Computed values

At the LAK on r²SCAN geometries level, InGaZnO4 (R3m) with W on 4% of the In sites (4.9×10²⁰ cm⁻³) (crystal with Ga and Zn in separate layers, periodic array of neutral dopants, at the undoped r2SCAN lattice, site symmetry 3m, no spin-orbit coupling) (remark: not checked against measurements; dopant states pin the Fermi level, so the carrier count is an estimate) shows a mean energy of the minority-spin W d level in the conduction band (above the valence band edge) of 5.03 eV, a bottom of the minority-spin W d level in the conduction band (above the valence band edge) of 4.80 eV, a top of the minority-spin W d level in the conduction band (above the valence band edge) of 5.60 eV, a filling of the minority-spin W d level in the conduction band of 0.0 % and a share on W of the minority-spin W d level in the conduction band of 42 %.